crystal, space group, method, result
BiPO₄, C2, "at 0 K, r2SCAN", maximum r_ij^S 19.14 pm/V; maximum clamped electro-optic figure of merit n³r 141.2 pm/V; maximum clamped n³r/ε (ε along the applied field) 8.52 pm/V
Ba2MgH6, P-3m1, r2SCAN+rVV10, atomic volume 13.9 A^3/atom
Tl₃AsO₄, P6₃, DFT-r2SCAN, "m*_DOS,e 0.41 mₑ; smallest principal value of the conduction-band effective mass tensor 0.38 mₑ; largest principal value of the conduction-band effective mass tensor 0.49 mₑ; CB to CB+1 separation ΔE at the CBM k-point 0.94 eV; hole density-of-states effective mass 4.99 mₑ; hole effective mass in the lightest direction 1.25 mₑ"
Ag₂ZrBr₆, C2/m, r2SCAN+rVV10, density 4.88 g/cm³; energy relative to competing phases 46 meV/atom; cohesive energy 3.38 eV atom⁻¹
YSn₄As₅, I4/m, isotropic Eliashberg theory in r2SCAN, superconducting critical temperature T_c from the isotropic Eliashberg equations 2.0 K
Lu₃In, Pm3̄m, "r2SCAN, from the optical spectrum", "ω_p,intra 3.91 eV"
InTeCl, Pnnm, "derived from a calculation of effective masses (r2SCAN on HSE06+D3's structure, without spin-orbit coupling)", mean in-plane m_e* (r²SCAN) 0.23 mₑ
GaSiS, R-3m, r2SCAN+rVV10, CBM effective mass 0.21 mₑ